Calculated properties

According to PBEsol on HSE06 geometries, an O vacancy with added S (charge +6; 0.9 Å into the amorphous InGaZnO4 from the interface; nearest its centre are S at 0.0 Å, O at 1.5 Å and O at 1.5 Å) in a stack of a-Al$_2$O$_3$ on a-InGaZnO$_4$ (remark: atoms' shifts narrowly missed their lab check; one small model of the interface; includes a wider rearrangement of the stack; an unsure alignment; atoms move off their sites) has an initial-state Ga 2p binding-energy shift caused by the defect (one atom 3.1 Å from the defect's centre) of 1.20 eV, an initial-state O 1s binding-energy shift caused by the defect (one atom 3.2 Å from the defect's centre) of 1.10 eV, an initial-state O 1s binding-energy shift caused by the defect (one atom 3.4 Å from the defect's centre, the 3rd highest in value of 3 sorts there) of 0.46 eV, an initial-state O 1s binding-energy shift caused by the defect (one atom 3.4 Å from the defect's centre, the 2nd highest in value of 3 sorts there) of 0.77 eV, an initial-state O 1s binding-energy shift caused by the defect (one atom 3.4 Å from the defect's centre, the highest in value of 3 sorts there) of 1.16 eV and an initial-state O 1s binding-energy shift caused by the defect (one atom 3.5 Å from the defect's centre, the lower in value of 2 sorts there) of 0.60 eV.